First-principles data

- Ti diffusion along the Σ7 (21-30)[0001] symmetric tilt grain boundary in hcp Ru: RPBE (remark: the same calculation in r2SCAN missed its lab check) migration barrier of the pair of substitutional Ti and a vacancy on Ru sites (along [0001]) 1.74 eV, migration barrier of the pair of substitutional Ti and a vacancy on Ru sites (along [4-510]) 2.35 eV